crystal; space group; functional; remark; result
Ag2CuAlO4; P2/m; DFT-r2SCAN; -; magnetic moment 0.00 μB per atom
Rb3VTe2S2; Fmm2; r2SCAN+rVV10 shifted to the HSE06 gap; -; "refractive index at long wavelengths 2.26; electronic permittivity 5.13; refractive index at 589 nm 2.76; birefringence at long wavelengths 0.190; birefringence at 589 nm 0.496; onset of direct absorption at 1 per μm 1.77 eV"
Bi4CoFe3O12; P1; r2SCAN+U; -; theoretical band gap with spin-orbit coupling 2.02 eV
CaRhSi2; Cmcm; DFT-r2SCAN; elastically unstable; density 4.55 g/cm³